According to PBEsol on r2SCAN+rVV10 geometries, a free-standing (211) film of 5 cation layers cut from antipolar orthorhombic (Pbca) Hf0.5Zr0.5O2 (indexed on a 10.0 × 5.2 × 5.1 Å cell, Hf and Zr in alternate planes, with 4 × (O replaced by 2 F) on each face per 90 Å² cell) (remark: not checked against measurements) has a surface energy (mean of both faces, relative to the crystal and free HF and H2O at 0 K) of -0.1 J/m2, an energy relative to the bulk monoclinic (P21/c) phase and free HF and H2O at 0 K of -1.3 meV per cation, an energy of the crystal that it was cut from relative to the bulk monoclinic (P21/c) phase of 40.9 meV per cation, an energy change from the bare film (per O replaced by 2 F, taking up HF and giving off H2O, negative if favorable) of -1.962 eV and a magnitude of the difference between its faces' vacuum levels of 0.06 eV.